We ran DFT (PBEsol) on Mn2AgAl (P4/mmm) (spins alternating (001) planes) and found that its near-Fermi-level density of states (DOS, window half-width ≈ 0.4 eV) is 0.747 states/eV per atom, its maximum local spin moment is 2.876 Bohr magnetons and its total energy relative to the ferromagnetically initialized calculation is -8.06 meV per Mn atom.
We ran DFT (PBE) on Ba3IrMn2O9 (R3m, no. 160) (-4.5% biaxial strain in the (0001) plane) (remark: doubtful) and found that its near-Fermi-level density of states (DOS, window half-width ≈ 0.4 eV) is 0.298 states/eV per atom and its spin polarisation near the Fermi level is -42.85 %.
We ran revPBE on Pt3RuSi4Zr4 (Pm, no. 6) (+2% uniaxial strain along [010]) and found that its near-Fermi-level density of states (DOS, window half-width ≈ 0.4 eV) is 0.527 states/eV per atom.
When ClGa2P (P3m1, no. 156) is calculated with DFT (PBEsol), the near-Fermi-level density of states (DOS, window half-width ≈ 0.4 eV) is 0.157 states/eV per atom.
When Ta4WTiC6 (C2/m) (-2.4% biaxial strain in the (100) plane) is calculated with vdW-DF-cx, the near-Fermi-level density of states (DOS, window half-width ≈ 0.4 eV) is 0.317 states/eV per atom, the elastic strain energy is 25.28 meV/atom and the average in-plane stress (tensile positive) is -16.24 GPa.
When CsMo2N6 (Fd-3m, no. 227) (at 7.5 GPa) is calculated with DFT (PBEsol), the near-Fermi-level density of states (DOS, window half-width ≈ 0.4 eV) is 0.928 states/eV per atom.
When ordered Zr0.25Ti0.75N (Imma, no. 74) is calculated with DFT (PBE), the near-Fermi-level density of states (DOS, window half-width ≈ 0.4 eV) is 0.436 states/eV per atom and the relative energy vs. P4/mmm ordering is 0.593 meV/atom.
We ran WC on pentlandite Co9S8 (-3% uniaxial strain along [001]) and found that its near-Fermi-level density of states (DOS, window half-width ≈ 0.4 eV) is 0.414 states/eV per atom.
When cubic PdS2 is calculated with revTPSS, the near-Fermi-level density of states (DOS, window half-width ≈ 0.4 eV) is 0.575 states/eV per atom.
When NbO4Ti (P-421m, no. 113) is calculated with DFT (PBEsol), the near-Fermi-level density of states (DOS, window half-width ≈ 0.4 eV) is 0.523 states/eV per atom.
When zeta phase FeZn13 (+1% biaxial strain in the (001) plane) is calculated with DFT (PBE), the near-Fermi-level density of states (DOS, window half-width ≈ 0.4 eV) is 0.315 states/eV per atom, the spin polarisation near the Fermi level is -13.41 %, the maximum local spin moment is 0.831 Bohr magnetons and the average in-plane stress (tensile positive) is 1.430 GPa.
When Fe4TaY (P-6m2, no. 187) (no spin) is calculated with r2SCAN meta-GGA, the near-Fermi-level density of states (DOS, window half-width ≈ 0.4 eV) is 1.520 states/eV per atom.